Calculated properties

* Cr2SbBr2I in Pmm2: HSE03 maximum local spin moment 3.667 μ_B
* AlSb, neutral interstitial fluorine atom, 32-atom host supercell: DFT-PBE maximum atomic displacement in the host lattice 0.518 angstrom
* RbO3Cl in R3m, rhombohedral, neutral chlorine vacancy defect, 35-atom supercell, elemental reference states: SevenNet-0 (machine-learned potential) defect formation energy 1.47 eV
* polar orthorhombic ZrO2(010) surface, film 15.2 angstroms in thickness: DFT-r2SCAN surface energy γ 1.93 J/m²; vs measured: ZrO2 (amorphous): mean surface energy = 0.7 J/m² (surface enthalpy, derived from experimental data)
* NbMoS2Se2, sheet: DFT-PBEsol (remark: doubtful) density of states within about 0.4 eV of the Fermi energy 0.499 states/eV per atom
* SnSSe, neutral sulfur vacancy defect in a sheet, 36-atom supercell, elemental reference states: DFT-PBE defect formation energy 1.23 eV
* NaLiLa2Ti4O12 in I4/mmm, tetragonal: DFT-PBEsol highest phonon frequency at q = 0 for the cell used in the calculation 849.2 cm^-1
* AgBiAsI in R3m, rhombohedral, substitutional sulfur impurity at the arsenic site, dopant: S, 14.3%: DFT-PBE lattice parameter a 4.246 angstrom, lattice parameter c 22.26 angstrom, avg. dopant–NN distance (6 neighbors) 2.936 angstrom, change in cell volume per atom -1.278 %
* Sb2Se2Te in R-3m, rhombohedral, neutral antimony on the selenium site, 35-atom host supercell: PBE+D3(BJ) average outward breathing displacement of the defect's nearest neighbours -0.044 angstrom, maximum atomic displacement in the host lattice 0.105 angstrom
* Ga2Al3Sb5 in Cm, (11-20) surface, 6.5 Å film: DFT-r2SCAN ionisation energy 5.01 eV
* NaCl-type CaSe(110) surface, film 4.2 angstroms in thickness: DFT-PBEsol ionisation energy 4.91 eV
* ordered MgSe0.75Te0.25(010) surface in Cm, monoclinic, film 6.4 angstroms in thickness: DFT (LDA) ionisation energy 5.88 eV